[r²SCAN+rVV10] amorphous InGaZnO4 with 6.9 OH per nm², loss peak (mostly the antisymmetric deformation of CH3 bonded to Sn; the lower in wavenumber of 2 such) in the infrared difference spectrum (after less before, reacting groups only, field normal to the surface, 20 cm-1 line width) of the step O-SnMe3* + H2O → O-SnMe2(OH)* + CH4 (earlier: SnMe4 binds at O-H and loses Me as CH4), 1.2 nm² cell (remark: such values missed their lab check in r2SCAN+rVV10; one small patch, and a learned potential made the glass; the product may have lower forms): harmonic wavenumber = 1439 cm-1
[LAK on r²SCAN geometries] amorphous In-Ga oxide (In:Ga = 1:5), Ga atom (bonded to 4 O; 2.62 Å from the defect) at an O vacancy holding two H (charge 0; as two H on metals; the missing O was bonded to 3 Ga; nearest metals Ga at 1.9 Å, Ga at 2.0 Å, Ga at 2.1 Å, Ga at 3.7 Å and Ga at 3.9 Å) (remark: such values missed their lab check; a learned potential made the glass): nuclear quadrupole coupling constant C_Q of ⁷¹Ga = 23.2 MHz
[harmonic transition-state theory on rev-vdW-DF2] the reaction NH3* → NH2* + H* on Al-terminated Ni2Al3(10-11) (remark: this method missed its lab check on barriers): log10(kf/s⁻¹) at 200 °C = 5.5, log10(kf/s⁻¹) at 300 °C = 6.7, log10(kf/s⁻¹) at 400 °C = 7.5, log10 of the reverse rate constant in s⁻¹ at 300 °C, per site at unit coverages = -1.7, log10 of the reactive uptake coefficient per gas-surface collision at T = 300 °C = -0.1
[r²SCAN+rVV10] hydroxylated monoclinic HfO2 (-111) with terminal and bridging OH densities of 2.3 and 2.3 nm⁻² respectively, reaction O-H* + O-SiH(NMe2)2* → (O)2SiH(NMe2)* + HNMe2 (later ligand exchange; following O-H* + SiH(NMe2)3 → O-SiH(NMe2)2* + HNMe2; the grafted Si is bonded to one O of the surface), 1.31 nm² cell (remark: other bonds change too): TS bond length of the new H-N bond = 1.32 angstrom, TS bond length of the new Si-O bond = 1.83 angstrom, TS bond length of the scissile O-H bond = 1.21 angstrom, TS bond length of the scissile Hf-N bond = 3.32 angstrom, TS bond length of the scissile Si-N bond = 1.83 angstrom, lower bound on the imaginary barrier frequency ω‡ = 818 cm-1
[r²SCAN ΔSCF] amorphous InGaZnO_x (In/Ga/Zn molar ratio 3/2/1), Ga atom (with a share of the trapped electrons; neighbours O at 1.88, 1.91 and 1.94 Å; nearest metal Ga at 2.38 Å; 1.73 Å from the defect) at an O vacancy holding one H (charge -1; as H on metal; the missing O was bonded to 2 In and 2 Ga; nearest metals Ga at 1.6 Å, Ga at 1.7 Å, In at 2.5 Å, In at 2.9 Å and In at 3.5 Å) (remark: not checked against measurements; a learned potential made the glass; metals trap two of the electrons, and in HSE06 such forms are almost never as stable as charge +1; includes a lasting rearrangement of the glass; without the cell's charged background, about 0.2 eV higher per unit of positive charge): ΔBE(Ga 2p) relative to the Ga mean in the defect-free film = -0.31 eV
[r²SCAN molecular dynamics] aluminum trifluoride, recoiling Al atom, α-AlF3 structure, bonded to 6 F, 176-atom cell at 0 K, kicked along [0.3 0.7 -1 0.59], 9° from pointing at a bonded neighbour, on a line that passes 0.3 Å from the F atom 1.8 Å ahead, one trajectory after a recoil of 67.5 eV: number of Al lattice sites left unoccupied = 0.00, number of F lattice sites left unoccupied = 1, total number of atoms left in interstitial, off-lattice or antisite positions = 2, number of same-species replacements = 1, final distance of the primary recoil atom from its original lattice site = 0.0 angstrom
[r²SCAN] Sc at the Σ7 (321)[-111] symmetric tilt grain boundary in bcc Mo, substituting for Mo 3.6 Å from the boundary plane, one solute atom per 0.93 nm² (remark: this method missed its lab check): E_seg relative to a substitutional site in bulk Mo (negative if bound) = 0.04 eV
[r²SCAN molecular dynamics] restructured form of amorphous SiO2 with F, one impact of a neutral 25 eV Xe atom, incident along the normal, aimed at a point 0.1 Å from the highest Si atom, on a line that passes 0.89 Å from F 0.8 Å above the top and 0.10 Å from Si 0.4 Å below the top, slab at 0 K, depths below the host's highest atom, negative above it (remark: the total energy wasn't well conserved; one trajectory, not a mean; a learned potential made the glass): slab kinetic energy at 101.4 fs = 11.08 eV, slab kinetic energy at 184 fs = 8.00 eV, slab kinetic energy at 267.2 fs = 6.69 eV, slab kinetic energy at 392.2 fs = 5.97 eV, slab kinetic energy at 472.9 fs = 5.62 eV, slab kinetic energy at 513.7 fs = 5.13 eV
[LAK on r²SCAN geometries] GaP (space group F-43m) doped with 7.7×10²⁰ cm⁻³ Be occupying 3.12% of the Ga sublattice, periodic array of neutral dopants, at the undoped r2SCAN lattice, no spin-orbit coupling (remark: not checked against measurements): no. of itinerant holes per dopant atom = 1
[r²SCAN on r²SCAN+rVV10 geometries] pristine Al(111), Si atom (bonded to 3 Cl and Si) of intact adsorbed Si2Cl6, coverage 0.91 per nm² (remark: partly dissociated, with a bond stretched by over 18%; at best metastable, as a reacted form is lower): ground-state Bader charge of Si = 2.08 e, atoms-in-molecules (AIM) charge on Si with the core vacancy present and its charge counted = 1.31 e, increase in the adsorbate's Bader electron population with the core hole (an overestimate of the charge transfer) = 0.64
[PBEsol on r²SCAN geometries] titanium disilicide [Cmcm, no. 63], Al replacing Ti (Al_Ti) (remark: not checked against measurements): solution energy of Al relative to bulk Al and bulk Ti = 3.67 eV
[rev-vdW-DF2] bare Ir(111) surface, band of the symmetric C-H stretch of CH2 bonded to C and Ir (mixed with the antisymmetric C-H stretch of CH3 bonded to C; one mode per cell) at the reacting site after the step ZnEt2 → ZnEt* + Et*, 1.0 nm² cell (remark: not checked against measurements; the product may have lower forms): out-of-plane IR intensity per cell = 3.7 km/mol
[r²SCAN+rVV10] slab model of the tetragonal ZrO2 (100) surface (P42/nmc, free-standing, 8 cation layers), indexed on a 3.6 × 3.6 × 5.2 Å cell, with 3 × (O replaced by 2 F) on each face per 37 Å² cell (remark: not checked against measurements; it may have no barrier to the lower form; only metastable): energy relative to the most stable structure found for this film = 68 meV per cation
[LAK on r²SCAN geometries] heavily Y-doped GaN (P6₃mc) at a doping level of 6.1×10²⁰ cm⁻³ (1.39% of Ga replaced), periodic array of neutral dopants, at the undoped r2SCAN lattice, no spin-orbit coupling (remark: not checked against measurements): folding-corrected conduction band slope dE/dk relative to the undoped band's, at the energy one electron per dopant would fill up to = 1, unfolded conduction band (CB) weight at the Fermi level for an electron density equal to the dopant density = 98 %, fraction of conduction-band weight on yttrium at the level one electron per dopant would fill to = 0.5 %, CB weight on replaced host atom (undoped, at EF for n = N_dopant) = 0.5 %
[rev-vdW-DF2//r²SCAN+rVV10] silicon (100) surface in the 2×1 reconstruction with one fluorine atom at each end of every dimer, etch step (*Si)2(*SiF)SiF + HF(g) → (*Si)2SiF2 + *SiHF (HF breaking the Si-Si dimer bond; biaxially strained by +2%), 1.23 nm² cell (remark: r2SCAN+rVV10 missed its lab check on barriers): intrinsic activation barrier (referenced to the adsorbed reactants) = 1.45 eV
[PBEsol on HSE06 geometries] ordered Hf0.5Zr0.5O2 [Pc, no. 7], Ti-Ga pair (Ti_Hf–Ga_Hf), polar orthorhombic phase, Hf and Zr in alternate (001) planes, charge 0, spin 1/2, about C1 symmetry, nucleus: Zr with 7 O at 2.03 to 2.29 Å, 3.53 Å from the atom with the most spin (remark: a lower, rearranged state exists): Voronoi spin population of the atom = -0.002 electrons
[PBEsol on r²SCAN+rVV10 geometries] a shorted capacitor of polar (Pca21) Hf0.5Zr0.5O2 (001) between O-ended RuO2(100) electrodes, 8 cation planes thick, ordered alloy, rutile RuO2 strained to fit the film, abrupt single-domain model, polarization counted from cubic fluorite, with 1 O removed for each outermost cation at its top interface, polarized toward the top interface (remark: not checked against measurements; an electrode reconstructed; an energy is sensitive to spin; the reference film became distorted at an interface; includes any change in the interface's reconstruction): uncorrected oxygen removal energy at the stoichiometric interface with respect to O2 at 0 K = 2.96 eV per O removed
[r²SCAN+rVV10] a 5-atom Bi cluster on bare MgO(100), unreacted with the surface (remark: this method missed its lab check; the flat form isn't level): energy of the heaped or upright form relative to the flat-lying form = -0.68 eV
[HSE] beta-trisilicon tetranitride, Ti-P pair (Ti_Si–P_Si), charge -2, spin 1/2, about C1 symmetry, nucleus: P with 3 N at 1.66 to 1.77 Å, part of the defect, 3.25 Å from the atom with the most spin (remark: the isotropic part lacks core polarization): ³¹P isotropic hyperfine interaction a_iso = 42.8 MHz, ³¹P anisotropic hyperfine coupling constant b (A∥ = a + 2b) = 6.25 MHz
[r²SCAN+rVV10] bare Ru(0001), band of the antisymmetric W-F stretch of F bonded to Ru and W (the lower in wavenumber of 2 such; one mode per cell) at the reacting site before the step WF5* → WF4* + F* (earlier: WF6 dissociates at its bond to F), 1.0 nm² cell (remark: not checked against measurements): out-of-plane IR intensity per cell = 0.1 km/mol
[DD-r²SCAN] rhombohedral LaAlO3 [R-3c], Mg on Al's site, net spin 3 μB at charge +2 and 2 μB at charge +1 (remark: from an extrapolated curve; such barriers missed their lab check, and real ones can be far lower): classical thermal barrier for hole capture from the 1D configuration-coordinate model, starting charge state +1 = 0.05 eV, ΔEb for h⁺ capture (Marcus), initial charge state +1 = 0.09 eV
[harmonic transition-state theory on optB88-vdW//rev-vdW-DF2] dissociation of Mo(NH3)I3* into MoI3* and NH3* on Mo/N-terminated β-Mo2N(001) (remark: the same calculation in rev-vdW-DF2 missed its lab check on barriers; close to its periodic image, so may depend on the cell's size; no saddle, as the path falls straight to the products; further bonds break past the saddle): log10(kf/s⁻¹) at 200 °C = 10.1, log10(kf/s⁻¹) at 300 °C = 10.6, log10(kf/s⁻¹) at 400 °C = 10.9
[r²SCAN] a-Ga-Zn-O (cation ratio Ga:Zn = 1:1), Ga atom (bonded to 4 O and 1 H; to 5 O without the defect; 2.10 Å from the defect) at an O vacancy holding one H (charge +1; as H on metal; the missing O was bonded to 2 Ga and 2 Zn; nearest metals Ga at 1.8 Å, Ga at 2.1 Å, Zn at 2.4 Å, Zn at 2.4 Å and Zn at 3.5 Å) (remark: such values missed their lab check; a learned potential made the glass; the sign means little, as η is near 1): nuclear quadrupole coupling constant C_Q of ⁷¹Ga = -34.1 MHz, EFG tensor asymmetry = 0.97
[HISS + one-dimensional multiphonon theory with HSE06 coupling] zincblende Si0.5Ge0.5 [F-43m, no. 216], Ir replacing Si (Ir_Si), an ordered alloy, net spin 1 μB at charge 0 and 0 μB at charge -1 (remark: the same atoms are lower as another defect; the spin is unsure; from an extrapolated curve; depends on where the coupling is taken; such values missed their lab check badly, and real capture can be far faster): electron capture cross section by direct multiphonon emission at room temperature for the defect in charge state 0 = 2.1e-15 cm²